First-principles data

## CrB-type CaSi
PBE results
N(E) within ~0.2 eV of EF: 0.451 states/eV per atom
⟨vF⟩: 3.733 10⁵ m/s